Crystal & Case & Theory & Remark & Principal ⁸⁹Y hyperfine value (smallest in size) [MHz] & Principal ⁸⁹Y hyperfine value (middle in size) [MHz] & Principal ⁸⁹Y hyperfine value (largest in size) [MHz] \\
\hline
bixbyite Y2O3 & point defect V_O, charge +1, spin 1/2, about C1 symmetry, nucleus: Y with 5 O at 2.18 to 2.30 Å, 4.25 Å from the atom with the most spin & HSE06 hybrid DFT & hardly checked against measurements for such a metal; the orbital term is left out, and may be large; the isotropic part lacks core polarization & -52.1 & -52.5 & -65.1 \\